Computed values

| formula | system | functional | remark | result |
|---|---|---|---|---|
| HfO₂(-111) (monoclinic, hydroxylated, 2.3 terminal OH nm⁻² + 2.3 bridging OH nm⁻²) | O atom (bonded to C) of intact adsorbed Mo(CO)6, coverage 0.76 per nm² | r²SCAN+rVV10 | a bond of the surface opens | bond length d(O-C) 1.14 angstrom; z − z(top heavy atom of the adsorbate-free surface) 4.5 angstrom |
| gaseous bis(1-dimethylamino-2-methyl-2-propoxo)tin (Sn(dmamp)2) | O atom (bonded to C and Sn; one of 2 alike), isolated molecule | r²SCAN+rVV10 | - | bond length d(O-C) 1.40 angstrom; bond length d(O-Sn) 2.05 angstrom |
| non-crystalline Si₃N₄ functionalized with NH₂ at 4.3 groups/nm² and NH at 4.3 groups/nm² | O atom (bonded to C and Hf, and to Si of the surface) of intact adsorbed Hf(OMe)4, coverage 0.86 per nm² | r²SCAN+rVV10 | one small patch, and a learned potential made the glass; the surface is metastable, as it has a lower form | bond length d(O-C) 1.41 angstrom; bond length d(O-Hf) 2.22 angstrom; O–Si bond length to the surface 1.83 angstrom; z − z(top heavy atom of the adsorbate-free surface) -0.1 angstrom |
| bare, distorted (100) surface of cubic TaN | O atom (bonded to C; one of 2 alike) of intact adsorbed Mo(CO)6, coverage 0.65 per nm² | r²SCAN+rVV10 | the thin slab distorts; the surface is metastable, as it has a lower form | bond length d(O-C) 1.14 angstrom; z − z(top heavy atom of the adsorbate-free surface) 4.6 angstrom |
| α-cristobalite SiO2(101) with 4.9 single silanols per nm² | O atom (in a molecule with no bond to the surface; bonded to C; accepting 2 H bonds from O) of intact adsorbed EtCOOH, coverage 0.61 per nm² | r²SCAN+rVV10 | - | bond length d(O-C) 1.23 angstrom; closest H···acceptor contact distance in hydrogen bonds received from O–H groups 1.70 angstrom; z − z(top heavy atom of the adsorbate-free surface) 1.1 angstrom |
| bare W(110) surface | O atom (in C6H5CoO; bonded to C, and to 2 W of the surface) of reacted CoCp(CO)2 (split into C6H5CoO (on W) and CO (on W)), coverage 0.88 per nm² | r²SCAN+rVV10 | other products may be lower | bond length d(O-C) 1.38 angstrom; shortest O–W bond length to the surface 2.12 angstrom; length of the longest bond from oxygen to surface tungsten 2.35 angstrom; z − z(top heavy atom of the adsorbate-free surface) 1.8 angstrom |
| clean Si-Co-Si trilayer-terminated CoSi₂(111) | O atom (bonded to C and Al, and to Si of the surface) of intact adsorbed AlMe2(OiPr), coverage 0.91 per nm² | r²SCAN+rVV10 | at best metastable, as a reacted form is lower | bond length d(O-C) 1.48 angstrom; bond length d(O-Al) 1.91 angstrom; O–Si bond length to the surface 1.73 angstrom; z − z(top heavy atom of the adsorbate-free surface) 1.7 angstrom |
| bare NiAl(110) | O atom (in C5O5W; bonded to C; one of 4 alike) of reacted W(CO)6 (split into C5O5W (on Al and Ni) and CO (on Ni)), coverage 1.08 per nm² | r²SCAN+rVV10 | other products may be lower | bond length d(O-C) 1.15 angstrom; z − z(top heavy atom of the adsorbate-free surface) 3.1 angstrom |